{"compound": "Ag2MgGeSe4", "space_group": "I-4", "method": "r2SCAN+rVV10", "square root of the per-axis mean-square displacement (MSD) of Ag at 298 K [Å]": 0.211, "square root of the per-axis mean-square displacement (MSD) of Mg at 298 K [Å]": 0.147, "square root of the per-axis mean-square displacement (MSD) of Ge at 298 K [Å]": 0.115, "square root of the per-axis mean-square displacement (MSD) of Se at 298 K [Å]": 0.146}
{"compound": "cubic SrTiO3", "space_group": "Pm-3m", "system": "Al on Ti's site, in the growth that favours it most", "method": "r2SCAN with HSE06 band edges", "remark": "further charges may be stable; The perfect crystal gains by a distortion that a defect or a carrier set off in another calculation, so it is probably unstable at 0 K, and these numbers are for the undistorted form", "E_form (EF at midgap) [eV]": -0.10}